Simulation summary

NH$_2$/NH-terminated β-Si$_3$N$_4$(0001) (6.0 and 6.0 nm⁻², respectively), reaction N-Si(NCO)3* + NH3 → N-Si(NCO)2(NH2)* + HNCO (co-reactant's ligand exchange; following N-H* + Si(NCO)4 → N-Si(NCO)3* + HNCO; the grafted Si is bonded to one NH of the surface), simulation box cross-sectional area: 1.50 nm2 by transition-state theory on RPBE//r²SCAN+rVV10 (remark: r2SCAN+rVV10 missed its lab check on barriers; a higher saddle may lie on the way) => common logarithm of the reaction rate in s⁻¹ per open site under 1 Torr of reactant gas at 100 °C -10.3, common logarithm of the reaction rate in s⁻¹ per open site under 1 Torr of reactant gas at 200 °C -7.9, common logarithm of the reaction rate in s⁻¹ per open site under 1 Torr of reactant gas at 300 °C -6.4, common logarithm of the reaction rate in s⁻¹ per open site under 1 Torr of reactant gas at 400 °C -5.3